one additional B atom incorporated in an amorphous WN matrix, single periodic cell, highest barrier point of the easiest cell-spanning diffusion path, surrounded by N at 1.46 Å and three W at 2.07, 2.15, 2.39 Å, static energies without ZPE by PBEsol on rescaled r2SCAN geometries (remark: not checked against measurements; a most stable site has a host atom moved to another place, and a lower one may have been missed; an unconverged hop may be higher; for H in metallic glasses such barriers are mostly above the measured ones; a learned potential made the glass) → activation energy of diffusion 3.55 eV
an extra C atom in amorphous Ta4N5, in one cell, at the highest saddle of the easiest endless path, with nearby atoms N 1.44, Ta 2.03, Ta 2.16, Ta 2.26, Ta 2.44 Å away, without zero-point energy by RPBE on rescaled r2SCAN geometries (remark: not checked against measurements; a cell of the glass isn't fully settled; the settled glass's own saddles weren't calculated, which makes the barrier unsure; a most stable site has a host atom moved to another place, and a lower one may have been missed; an unconverged hop may be higher; for H in metallic glasses such barriers are mostly above the measured ones; a learned potential made the glass) → activation energy of diffusion 3.42 eV
one additional Cl atom incorporated in an amorphous W2N matrix, zero-point energy omitted, average of the model structures by DFT (r2SCAN) (remark: not checked against measurements; the glass itself settled at a site, which makes this unsure; a cell of the glass isn't fully settled; the settled glass's own saddles weren't calculated, which makes the barrier unsure; a most stable site has a host atom moved to another place, and a lower one may have been missed; an unconverged hop may be higher; the glass itself settled at a saddle, which makes this unsure; leaves out a cell with no converged saddle; for H in metallic glasses such barriers are mostly above the measured ones; a learned potential made the glass) → activation energy of diffusion 4.01 eV
one additional He atom incorporated in an amorphous Ti37Al27C36 matrix, in one cell, at the highest saddle of the easiest endless path, with nearby atoms Al 2.14, Al 2.15, Al 2.20, C 2.24, C 2.35, Ti 2.51, Ti 2.53, Ti 2.95, Ti 3.17, Ti 3.20 Å away, without zero-point energy by PBEsol on rescaled r2SCAN geometries (remark: not checked against measurements; a site's energy may be too low, if the glass itself settled; a cell of the glass isn't fully settled; the settled glass's own saddles weren't calculated, which makes the barrier unsure; a most stable site has a host atom moved to another place, and a lower one may have been missed; for H in metallic glasses such barriers are mostly above the measured ones; a learned potential made the glass) → activation energy of diffusion 1.21 eV
an extra Cl atom in amorphous TiSi, in one cell, at the highest saddle of the easiest endless path, with nearby atoms Ti 2.18, Ti 2.24, Ti 2.35 Å away, without zero-point energy by RPBE on rescaled r2SCAN geometries (remark: not checked against measurements; a site's energy may be too low, if the glass itself settled; a most stable site has a host atom moved to another place, and a lower one may have been missed; one hop may have a higher saddle; for H in metallic glasses such barriers are mostly above the measured ones; a learned potential made the glass) → activation energy of diffusion 2.68 eV
an extra Cl atom in amorphous Al60Ti40, in one cell, at the highest saddle of the easiest endless path, with nearby atoms Ti 2.26, Al 2.29, Ti 2.33, Ti 2.34 Å away, without zero-point energy by DFT (r2SCAN) (remark: not checked against measurements; a most stable site has a host atom moved to another place, and a lower one may have been missed; for H in metallic glasses such barriers are mostly above the measured ones; a learned potential made the glass) → activation energy of diffusion 1.89 eV
an extra Ar atom in amorphous Ta36Si14N50, in one cell, at the highest saddle of the easiest endless path, with nearby atoms N 2.45, N 2.46, Ta 2.52, N 2.54, N 2.56, Ta 2.58, Ta 2.64, Ta 3.09 Å away, without zero-point energy by PBEsol on rescaled r2SCAN geometries (remark: not checked against measurements; the glass itself settled at a site, which makes this unsure; the chain of hops may not join up in DFT; for H in metallic glasses such barriers are mostly above the measured ones; a learned potential made the glass) → activation energy of diffusion 4.79 eV
one additional N atom incorporated in an amorphous Ta75Si25 matrix, one supercell, at the highest saddle point of the lowest-barrier percolating path, neighbors Si 1.82, Ta 2.12, Ta 2.14, Ta 2.36, Ta 2.44, Ta 2.65 Å, no zero-point energy by DFT (r2SCAN) (remark: not checked against measurements; the glass itself settled at a site, which makes this unsure; a most stable site has a host atom moved to another place, and a lower one may have been missed; for H in metallic glasses such barriers are mostly above the measured ones; a learned potential made the glass) → activation energy of diffusion 2.67 eV
one additional F atom incorporated in an amorphous Ta4N matrix, one model cell, bottleneck saddle of the easiest infinite path, saddle neighbours Ta 2.15/2.17/2.23/2.30 Å, ZPE not included by DFT (r2SCAN) (remark: not checked against measurements; a most stable site has a host atom moved to another place, and a lower one may have been missed; for H in metallic glasses such barriers are mostly above the measured ones; a learned potential made the glass) → activation energy of diffusion 1.81 eV
one additional Br atom incorporated in an amorphous TiSi matrix, zero-point energy omitted, average of the model structures by PBEsol on rescaled r2SCAN geometries (remark: not checked against measurements; a site's energy may be too low, if the glass itself settled; a most stable site has a host atom moved to another place, and a lower one may have been missed; a saddle's energy may be too low, if the glass itself settled; an unconverged hop may be higher; the chain of hops may not join up in DFT; for H in metallic glasses such barriers are mostly above the measured ones; a learned potential made the glass) → activation energy of diffusion 3.01 eV
one additional S atom incorporated in an amorphous Ta2N matrix, in one cell, at the highest saddle of the easiest endless path, with nearby atoms Ta 2.23, Ta 2.26, Ta 2.30, Ta 2.53, Ta 2.68 Å away, without zero-point energy by PBEsol on rescaled r2SCAN geometries (remark: not checked against measurements; a most stable site has a host atom moved to another place, and a lower one may have been missed; for H in metallic glasses such barriers are mostly above the measured ones; a learned potential made the glass) → activation energy of diffusion 4.56 eV
one additional B atom incorporated in an amorphous Ti35Si22N43 matrix, zero-point energy omitted, average of the model structures by DFT (r2SCAN) (remark: not checked against measurements; a most stable site has a host atom moved to another place, and a lower one may have been missed; an unconverged hop may be higher; for H in metallic glasses such barriers are mostly above the measured ones; a learned potential made the glass) → activation energy of diffusion 2.34 eV
one additional C atom incorporated in an amorphous Ta4N matrix, one model cell, bottleneck saddle of the easiest infinite path, saddle neighbours Ta 2.01/2.02/2.11/2.20 Å, ZPE not included by DFT (r2SCAN) (remark: not checked against measurements; a cell of the glass isn't fully settled; the settled glass's own saddles weren't calculated, which makes the barrier unsure; a most stable site has a host atom moved to another place, and a lower one may have been missed; for H in metallic glasses such barriers are mostly above the measured ones; a learned potential made the glass) → activation energy of diffusion 2.38 eV
an extra S atom in amorphous Ti37Al27C36, in one cell, at the highest saddle of the easiest endless path, with nearby atoms Al 2.23, Al 2.33, Al 2.36, Ti 2.39, Ti 2.66 Å away, without zero-point energy by PBEsol on rescaled r2SCAN geometries (remark: not checked against measurements; the glass itself settled at a site, which makes this unsure; a most stable site has a host atom moved to another place, and a lower one may have been missed; for H in metallic glasses such barriers are mostly above the measured ones; a learned potential made the glass) → activation energy of diffusion 1.95 eV
one additional N atom incorporated in an amorphous Ru50Ta50 matrix, in one cell, at the highest saddle of the easiest endless path, with nearby atoms Ta 2.01, Ru 2.02, Ta 2.03, Ta 2.31 Å away, without zero-point energy by RPBE on rescaled r2SCAN geometries (remark: not checked against measurements; a most stable site has a host atom moved to another place, and a lower one may have been missed; for H in metallic glasses such barriers are mostly above the measured ones; a learned potential made the glass) → activation energy of diffusion 1.79 eV
one additional F atom incorporated in an amorphous Ir45Ta55 matrix, zero-point energy omitted, average of the model structures by PBEsol on rescaled r2SCAN geometries (remark: not checked against measurements; a site's energy may be too low, if the glass itself settled; a most stable site has a host atom moved to another place, and a lower one may have been missed; the search's rougher settings may have chosen the wrong site or path; an unconverged hop may be higher; for H in metallic glasses such barriers are mostly above the measured ones; a learned potential made the glass) → activation energy of diffusion 2.36 eV
one additional F atom incorporated in an amorphous Ta50Si20N30 matrix, in one cell, at the highest saddle of the easiest endless path, with nearby atoms Ta 2.02, Si 2.27, Ta 2.36, Ta 2.50 Å away, without zero-point energy by PBEsol on rescaled r2SCAN geometries (remark: not checked against measurements; the glass itself settled at a site, which makes this unsure; for H in metallic glasses such barriers are mostly above the measured ones; a learned potential made the glass) → activation energy of diffusion 2.75 eV
one additional Cl atom incorporated in an amorphous TaC matrix, in one cell, at the highest saddle of the easiest endless path, with nearby atoms Ta 2.36, Ta 2.39, Ta 2.44, C 2.50, C 2.50, Ta 2.86, Ta 2.97 Å away, without zero-point energy by RPBE on rescaled r2SCAN geometries (remark: not checked against measurements; a site's energy may be too low, if the glass itself settled; a most stable site has a host atom moved to another place, and a lower one may have been missed; an unconverged hop may be higher; for H in metallic glasses such barriers are mostly above the measured ones; a learned potential made the glass) → activation energy of diffusion 3.74 eV
one additional F atom incorporated in an amorphous Ta50C25N25 matrix, zero-point energy omitted, average of the model structures by DFT (r2SCAN) (remark: not checked against measurements; a site's energy may be too low, if the glass itself settled; a most stable site has a host atom moved to another place, and a lower one may have been missed; an unconverged hop may be higher; the glass itself settled at a site, which makes this unsure; for H in metallic glasses such barriers are mostly above the measured ones; a learned potential made the glass) → activation energy of diffusion 2.76 eV